Computed values

- adsorbed Pt monomer at a type-B step (triangular microfacet) on Ir(111): transition-state theory on RPBE with r2SCAN+rVV10's prefactor (remark: the same calculation in r2SCAN+rVV10 missed its lab check on barriers) step-edge diffusion hop rate per path along the lower side of the step at 25 °C 0.17 s⁻¹, step-edge diffusion hop rate per path along the lower side of the step at 100 °C 66 s⁻¹, step-edge diffusion hop rate per path along the lower side of the step at 250 °C 61000 s⁻¹, step-edge diffusion hop rate per path along the lower side of the step at 400 °C 2.7e+06 s⁻¹